Simulation summary

compound, system, theory, remark, result
clean (110) surface of RuAl, "Ru atom (in C10H9Ru; bonded to 8 C, and to 2 Al and 2 Ru of the surface) of reacted RuCp2 (split into C10H9Ru (on Al and Ru) and H (on Ru)), coverage 1.00 per nm²", r2SCAN ΔSCF on r2SCAN+rVV10 geometries, "its lab check passed, but had no case like this; its calibration, in a metal, may not carry over; other products may be lower; less sure for a transition metal in a compound", "core-level Ru 3d5/2 binding energy (from the Fermi level, calibrated to one measured line) 280.06 eV"
uncovered (0001) face of ruthenium, "surface Ru atom (bonded to 9 Ru, and to C of the adsorbate; 0.1 Å above the adsorbate-free surface's top heavy atom) beside reacted Mo(C6H6)2 (split into C12H10Mo (on Ru) and 2 × H (on Ru)), coverage 0.99 per nm²", PBEsol ΔSCF on r2SCAN+rVV10 geometries, "its lab check passed, but had no case like this; other products may be lower", "core-level Ru 3d5/2 binding energy (from the Fermi level, calibrated to one measured line) 279.70 eV; core-level Ru 3d5/2 binding-energy shift (relative to the substrate's own line) -0.29 eV"